First-principles data

Within MACE-MPA-0 (machine-learned potential), Pt2SnY2 in Immm, No. 71 is found to have a K_0 of 104 GPa.
Zr6AlSn in P4/mmm was studied in PET-OMAD-S (machine-learned potential), where its K_0 equals 95 GPa.
Within PET-OMAD-S (machine-learned potential), Sc6LiCd2Ga3 in Immm is found to have a K_0 of 70 GPa.
AgCl6Na2Tl in R3, No. 146 was studied in PET-OMat-S (machine-learned potential), where its K_0 equals 26 GPa.